Calculated properties

[PBE0-D3(BJ)/SMD//B3LYP-D4] the aqueous cleavage of the Si-N bond of SiH(OH)2-NHSiH3 (a cluster model of silicon nitride) by OH⁻, 3 further explicit waters, etchant at 1 mol/L, associative path (remark: this method missed its lab check; ωB97M-V's Si-N barriers are far below those from measured etch rates): Gibbs free energy of activation ΔG‡ at 25 °C for the greatest climb from the reactants or any previously reached minimum = 50.5 kJ/mol, log10 of the per-bond transition state theory rate in s⁻¹ at 25 °C in 1 M etchant = 3.9
[LC-ωPBE-D3(BJ)/SMD//B3LYP-D4] NH3-induced Ge-H cleavage in GeH(GeH3)2-H (Ge cluster model, aqueous), with 3 extra explicit water molecules and 1 M etchant, via a direct route with no adduct, other than the lowest route identified (remark: this method missed its lab check; ωB97M-V's barriers for Ge and SiGe are far above those from measured etch rates): Gibbs free energy of activation ΔG‡ at 25 °C for the greatest climb from the reactants or any previously reached minimum = 175.1 kJ/mol
[ωB97M-V/SMD//B3LYP-D4] aqueous-phase reaction of HF2⁻ with Si(OH)3-SiH3 (Si cluster model) that breaks the Si-Si bond, no further explicit waters, etchant at 1 mol/L, associative path (remark: this method missed its lab check; B3LYP-D4 and ωB97M-V disagree, so the saddle may be misplaced; with so few waters the separated reactants lie too high, so the etchant seems too reactive): Gibbs free energy of activation ΔG‡ at 25 °C for the greatest climb from the reactants or any previously reached minimum = 40.8 kJ/mol, log10 of the per-bond transition state theory rate in s⁻¹ at 25 °C in 1 M etchant = 5.6, dilute-limit log k at 25 °C (k = second-order Eyring rate constant per bond in M⁻¹ s⁻¹) = 6.7
[DLPNO-CCSD(T)/CBS//B3LYP-D4 plus ωB97M-V/SMD solvation] Si-O scission by HO2⁻(aq) (no O-O scission in the anion, SiO2 modeled as the cluster SiF3-OSiH3), 1 M etchant, 3 more waters treated explicitly, associative channel (remark: this method missed its lab check): overall free-energy barrier ΔG‡ (25 °C, largest climb from the reactants or any earlier minimum, even an off-pathway one) = 74.0 kJ/mol, log10 of the per-bond transition state theory rate in s⁻¹ at 25 °C in 1 M etchant = -0.2
[r2SCAN-D4/SMD//B3LYP-D4] the aqueous cleavage of the Si-C bond of Si(OSiH3)3-CH3 (a cluster model of a low-k organosilicate) by water, 3 further explicit waters, in pure water, an alternative to the lowest path found, associative path (remark: this method missed its lab check): Gibbs free energy of activation ΔG‡ at 25 °C for the greatest climb from the reactants or any previously reached minimum = 190.3 kJ/mol
[LC-ωPBE-D3(BJ)/SMD//B3LYP-D4] the aqueous cleavage of the Si-N bond of Si(NH2)3-NHSiH3 (a cluster model of silicon nitride) by HF with H3O⁺, 3 further explicit waters, etchant at 1 mol/L, its parts already together, associative path (remark: this method missed its lab check; probably overstates the barrier, as another protonated group would leave first; another path, with a much lower barrier, may be taken instead; ωB97M-V's Si-N barriers are far below those from measured etch rates): Gibbs free energy of activation ΔG‡ at 25 °C for the greatest climb from the reactants or any previously reached minimum = 60.6 kJ/mol, log10 of the Eyring rate constant per bond (s⁻¹) at 25 °C and 1 M preassociated etchant = 2.2
[ωB97M-V/SMD//B3LYP-D4] aqueous Si-O scission with F⁻ as the etching species (Si(OSiH3)F2-OSiH3 cluster for SiO2), 1 M etchant, 3 more waters treated explicitly, associative channel (remark: this method missed its lab check): Gibbs free energy of activation ΔG‡ at 25 °C for the greatest climb from the reactants or any previously reached minimum = 56.8 kJ/mol, log10 of the per-bond transition state theory rate in s⁻¹ at 25 °C in 1 M etchant = 2.8, dilute-limit log k at 25 °C (k = second-order Eyring rate constant per bond in M⁻¹ s⁻¹) = 4.4
[r2SCAN-D4/SMD//B3LYP-D4] wet-etch step in which aqueous H2PO4⁻ breaks the Ti-O bond of the TiO2 cluster model Ti(OH)3-OTi(OH)3, 3 further explicit waters, etchant at 1 mol/L, a second alternative to the lowest path found, a path on which the metal first binds the new group (remark: this method missed its lab check; the metal has fewer neighbors than in many solids, so may react far more easily than its film; the metal may hold too few waters; ωB97M-V's barriers on metals are below measured ones; forms with a further bridge, which can be much lower, were left out): Gibbs free energy of activation ΔG‡ at 25 °C for the greatest climb from the reactants or any previously reached minimum = 61.5 kJ/mol